SevenNet-l3i5 (machine-learned potential) predicts that B2 RuTi (Pm-3m, no. 221) (+3% strain applied along the [001] axis) has an energy relative to the unstrained cell of 8.785 meV/atom and a uniaxial stress, positive in tension of 6.342 GPa.
PBEsol predicts that Ba2O6PbSn (P4/mmm, no. 123) (remark: doubtful) has a density of states within about 0.2 eV of the Fermi level of 0.092 states/eV per atom.
LDA predicts that Ga2In2Se3Te (Cm, no. 8) (biaxially strained by +3% in the (100) plane, cell otherwise fixed) has an energy relative to the unstrained cell of 15.09 meV/atom and a mean in-plane stress, positive in tension of 2.786 GPa.
LDA predicts that Re2SSeTe2 (P3m1, no. 156) (remark: doubtful: it includes the strain energy of another functional's geometry) has an energy of formation of -0.03 eV per atom.
HSE06@PBE gives AgI (F-43m) a calculated smallest direct gap of 2.427 eV. In the lab, it shows a band gap of 2.8 eV (zincblende).
vdW-DF-cx predicts that Cu3MgO4 (P-43m, no. 215) has a volume of 11.5 Å³ per atom.
LDA predicts that Co2Mo (Fd-3m, no. 227) (remark: doubtful) has a volume of 11.3 Å³ per atom.
PBE0 predicts that Al2InO6Y (R32, no. 155) has a calculated band gap of 4.53 eV.
LDA gives ClFK2O4S2 (Pm, no. 6) (uniaxial [100] strain of -3%, laterally clamped) an energy relative to the unstrained cell of 3.655 meV/atom and a uniaxial stress, positive in tension of -2.425 GPa.
HSE06@PBE gives GeSnTe2 (C2/m, no. 12) (ε_biax = +1.5% in the (100) plane) a calculated smallest direct gap of 0.538 eV.
LDA predicts that Ce3Ga (Pm-3m, no. 221) (at p = 1.5 GPa) has a lattice constant a of 4.443 Å, a density of 9.275 g/cm³, a mean distance to the nearest neighbour of 3.142 Å, a shortest distance from Ga to its first shell of neighbours of 3.142 Å, a longest distance from Ga to its first shell of neighbours of 3.142 Å and a change in volume of -2.010 %.
r2SCAN+SOC gives C7Mo2W5 (Cm, no. 8) (+3.6% strain applied along the [001] axis) a density of states within about 0.4 eV of the Fermi level of 0.163 states/eV per atom.
GFN1-xTB (tight binding) gives GaAl3P3As (R3m) (+1.2% uniaxial strain along [0001]) a volume of 21.8 Å³ per atom.
r2SCAN predicts that CuGaSi (F-43m, no. 216) (in the AgGaSi lattice) has a density of states within about 0.2 eV of the Fermi level of 0.266 states/eV per atom and a mean Fermi velocity of 9.117 10⁵ m/s.
PBEsol gives Ba2Si6Sr (P-3m1, no. 164) (biaxially strained by +1.5% in the (10-10) plane, cell otherwise fixed) a density of states within about 0.2 eV of the Fermi level of 0.299 states/eV per atom, an energy relative to the unstrained cell of 4.019 meV/atom and a mean in-plane stress, positive in tension of 1.810 GPa.
GFN1-xTB (tight binding) predicts that GeSi2N4 (Pm) (-1.5% biaxial strain in the (001) plane) has a mean electron mass of 0.93 electron masses.